First-principles data

| crystal | space group | method | ε_∞ (HSE06) |
|---|---|---|---|
| triclinic KPt5(CN)11 | No. 1 | HSE06, on the structure from r2SCAN | 3.15 |
| cubic LiZrPtTl | No. 216 | HSE06, on the structure from r2SCAN+rVV10 | 17.01 |
| Ca2Ti3O8 | C2/m | HSE06, on the structure from r2SCAN | 4.07 |
| Cs2HgF4 | I4/mmm | HSE06, on the structure from r2SCAN | 2.42 |